Q: What does r2SCAN+rVV10//rev-vdW-DF2 give for Al(CH3)F2(ads) → Al(CH3)F(ads) + F(ads) on Al-terminated Al3Ti(110) (remark: this method puts whole depositions too far uphill)?
A: The reaction energy (each species adsorbed separately) is 0.51 eV.

Q: What does RPBE//rev-vdW-DF2 give for the reaction Ta((CH3)3CN)(N(CH3)2)3* → Ta((CH3)3CN)(CH3NCH2)(N(CH3)2)2* + H* on Si-terminated TaSi2(10-12) (remark: this method puts whole depositions too far uphill)?
A: The reaction energy (each species adsorbed separately) is 0.03 eV.